compound	space group	functional	remark	excess enthalpy over a mechanical mixture of I4/mmm GeTe and I4/mmm SnTe [meV/atom]
ordered Sn0.25Ge0.75Te	Amm2, orthorhombic	HSE06	doubtful: it includes the strain energy of another functional's geometry	9.497
Sn3GeTe4	Amm2	HISS	doubtful: it includes the strain energy of another functional's geometry	10.47
ordered Sn0.5Ge0.5Te	Cmcm, orthorhombic	HSE06	doubtful: it includes the strain energy of another functional's geometry	10.76